DFT results

Within DFT-r2SCAN, Sb incorporated on the Se sublattice in Ge₃SSeTe (Cm, monoclinic) (substituted fraction x = 1/4) is found to have a calculated largest energy gap near the Fermi level of 0.231 eV and a calculated E_LUMO − E_HOMO of 0.000 eV.
Within DD-r2SCANH, Rb substituting for Cs (14-fold site) in Cs3PtH5 (P4/mbm) (1 in 12) is found to have a calculated largest energy gap near the Fermi level of 4.226 eV and a calculated E_LUMO − E_HOMO of 4.226 eV.
V substituting for Ti in CaTiGeO5 (C2/c) (1 in 4) was studied in DD-r2SCANH (remark: doubtful), where its calculated largest energy gap near the Fermi level equals 4.336 eV.
A neutral O vacancy (site 1 of 3) in Na₃InP₂O₈ (C2/m, monoclinic) (cell size N_atoms = 42) was studied in DFT-HSE06, where its calculated largest energy gap near the Fermi level equals 4.431 eV and its calculated E_LUMO − E_HOMO equals 4.431 eV.
A neutral S vacancy (next to 4 Cd) in Cd₃Zn₃S₂Se₄ (P3m1, trigonal) (cell size N_atoms = 48) was studied in DD-RSH-CAM, where its calculated largest energy gap near the Fermi level equals 2.266 eV and its calculated E_LUMO − E_HOMO equals 2.266 eV.
Within DFT-HSE06, Al₆C₃N₂ (R3̄m, rhombohedral) is found to have a calculated largest energy gap near the Fermi level of 0.441 eV and a calculated E_LUMO − E_HOMO of 0.441 eV.
pseudobrookite-type Al₂TiO₅ was studied in DD-r2SCANH, where its calculated largest energy gap near the Fermi level equals 6.049 eV and its calculated E_LUMO − E_HOMO equals 6.049 eV.
Within BEEF-vdW, a neutral In-on-Sc antisite defect in yttrium scandium indium nitride Y₃Sc₂InN₆ (P2/m, monoclinic) (cell size N_atoms = 24) is found to have a calculated largest energy gap near the Fermi level of 0.758 eV and a calculated E_LUMO − E_HOMO of 0.758 eV.